Computed values

| Compound | Space group | Case | Method | Remark | Result |
|---|---|---|---|---|---|
| Si(111) terminated by one H atom per outermost Si atom | - | reaction Si-H* + MoO2Cl2 → Si-MoO2Cl* + HCl (ligand exchange on a hydrogen-ended surface), 1.15 nm² cell | transition-state theory on HSE06-D3(BJ)//r2SCAN+rVV10 | not checked against measurements | base-10 logarithm of the per-site rate (s⁻¹, per free site) of barrier crossing from the gas at 1 Torr and 100 °C -11.0; base-10 logarithm of the per-site rate (s⁻¹, per free site) of barrier crossing from the gas at 1 Torr and 200 °C -8.4; base-10 logarithm of the per-site rate (s⁻¹, per free site) of barrier crossing from the gas at 1 Torr and 300 °C -6.7; base-10 logarithm of the per-site rate (s⁻¹, per free site) of barrier crossing from the gas at 1 Torr and 400 °C -5.5; log10[k(100 °C)/s⁻¹], starting from the adsorbed state -5.4; log10[k(200 °C)/s⁻¹], starting from the adsorbed state -1.6 |
| [Ce(H$_2$O)$_8$]3+ cation in aqueous media | - | square antiprismatic, doublet | B3LYP-D4/C-PCM with no outer waters | - | max. harmonic vib. freq. 3837 cm^-1 |
| gaseous MnI⁻ | - | anion of: manganese monoiodide | ωB97M-V//ωB97X-D3(BJ) | - | 2S+1 (ground state) 6 |
| monoclinic zirconium(IV) oxide | P2$_1$/c | Co at the Zr position, net spin 4 μB at charge -1 and 3 μB at charge -2 | HISS | this method missed its lab check | (-/2-) charge transition level above the VBM 2.32 eV; (-/2-) charge transition level below the CBM 3.81 eV |
| RhCl(CO)$_2$* + O* → RhCl(CO)* + CO$_2$* on Rh(111) (6.0 O/nm² precoverage) | - | 1.01 nm² cell | rev-vdW-DF2 | this method missed its lab check on clean surfaces' barriers; the layer rearranges into a higher form than its reference, and a lower one may exist; the barrier may be too low, as DFT didn't follow the whole path; the clean surface's value is doubtful | ΔE$_a$,app (covered − clean), with gas-phase reference states 1.26 eV |
| the reaction CH3CH* → CH2CH* + H* on Si-terminated CoSi2(111) | - | - | optB88-vdW//rev-vdW-DF2 | not checked against measurements | surface reaction energy ΔE, each adsorbate in its own cell 0.10 eV |
| β-Si3N4(0001) with 6.0 NH2 and 6.0 NH per nm² | - | reaction N-H* + Ta(NtBu)(NEt2)3 → N-Ta(NtBu)(NEt2)2* + HNEt2 (first ligand exchange), 1.50 nm² cell | rev-vdW-DF2//r2SCAN+rVV10 | not checked against measurements | pre-reaction adsorption energy, negative when bound -0.82 eV; E$_{rxn}$ (separated products vs. separated reactants) -0.47 eV; E$_{rxn}$ at the most stable site found (separated products vs. separated reactants) -0.58 eV; product-complex energy relative to the separated reactants (products adsorbed, not yet desorbed) 0.12 eV |
| amorphous 1:1:2 indium-gallium-zinc oxide | - | O atom (bonded to 2 In and 2 Zn; 2.63 Å from the defect) at an O vacancy (charge +2; the missing O was bonded to 3 In and 1 Zn; nearest metals In at 2.1 Å, In at 2.2 Å, Zn at 2.4 Å, In at 2.8 Å and Zn at 3.5 Å) | r2SCAN | not checked against measurements; a learned potential made the glass; includes a lasting rearrangement of the glass; without the cell's charged background, about 0.2 eV higher per unit of positive charge; with the core hole its sign may differ | initial-state ΔBE(O 1s) vs. the O mean in the defect-free film 0.46 eV; initial-state contribution to the O 1s binding energy shift, referenced to the same atom with no defect present 0.22 eV |
| clean (0001) facet of Ru | - | tricarbonyl(trimethylenemethane)ruthenium adsorbed on a full inhibitor layer of C6H6 (bound by C6H6 → C6H6*; 2.5 per nm²), less one molecule per cell,, 1.57 nm² cell, gas at 10 Pa | transition-state theory on rev-vdW-DF2//r2SCAN+rVV10 | not checked against measurements; with estimated vibrations | log10(θ) at adsorption-desorption equilibrium for the intact molecule, 250 °C, reactions ignored 0.0 |
| Ti(N(CH3)2)4 adsorbed on Al-terminated Al3Ti(110) | - | - | rev-vdW-DF2 | - | shortest adsorbate-to-substrate Ti–Al bond distance 3.15 Å; shortest Ti_ads–Ti_surf distance 3.29 Å; shortest adsorbate-to-substrate N–Al bond distance 1.95 Å; d$_{max}$(Ti-N) within the adsorbate 2.38 Å; d$_{max}$(C-N) within the adsorbate 1.48 Å |
| gas-phase reaction SnMe3(NMe2) → SnMe3 + NMe2 | - | - | PBE0-D3(BJ) | - | Sn-N bond distance to the departing ligand in the reactant complex 2.046 Å; total Wiberg-Mayer bond order to the leaving ligand 0.78; compliance-based force constant of the bond that breaks 250 N/m; q$_{Bader}$(LG), reactant (LG = leaving group) -0.58 e; vertical bond dissociation energy, electronic energy only 268 kJ mol⁻¹ |
| gaseous SnH2F2⁺ | - | doublet, cation of: difluorodihydridotin | ωB97X-D3(BJ) | - | Sn Hirshfeld charge 1.06 e; lowest Hirshfeld partial charge on any H atom 0.08 e; highest Hirshfeld charge on any H atom 0.22 e; partial charge per F atom (Hirshfeld) -0.19 e; integrated spin density on the Sn atom (Hirshfeld partitioning) 0.19; lowest Hirshfeld spin population among the hydrogen atoms 0.03 |
| gas-phase reaction WOBr4 → WBr4 + O | - | - | ωB97M-V//PBE0-D3(BJ) | not checked against measurements; unsure, as CCSD(T) disagrees | bond dissociation enthalpy at 298 K 539.0 kJ mol⁻¹; ΔG$_r$ at 298 K and 1 bar 495 kJ mol⁻¹; ΔG$_r$ at 500 K and 1 bar 467 kJ mol⁻¹; ΔG$_r$ at 700 K and 1 bar 440 kJ mol⁻¹ |
| clean RuAl(110) | - | N atom (bonded to 2 Ru and Al of the surface) of adsorbed atomic N, coverage 1.00 per nm² | r2SCAN+rVV10 | - | minimum N–Ru bond distance to the substrate 1.84 Å; longest N–Ru(surf) bond length 1.85 Å; d(N–Al_surf) 2.02 Å; vertical offset Δz from the highest non-H atom of the pre-adsorption surface 1.1 Å |
| zinc blende Zn$_{0.67}$Mg$_{0.33}$O doped with Sn on 2.08% of cation sites, charge-compensated by cation vacancies on 2.08% of cation sites | - | stress-free, one quasi-random Zn30Mg16SnO48 cell | r2SCAN+rVV10 | not checked against measurements | unit-cell dimension a 4.554 Å |
| Nb$_5$Te$_4$ | I4/m | r2SCAN structure | r2SCAN+SOC | - | product of bulk resistivity and electron mean free path for current along a, with constant mean free path 31.4 ×10⁻¹⁶ Ω m²; product of bulk resistivity and electron mean free path for current along c, with constant mean free path 16.6 ×10⁻¹⁶ Ω m²; ρλ product (constant mean free path, from the direction-averaged conductivity) 24.2 ×10⁻¹⁶ Ω m² |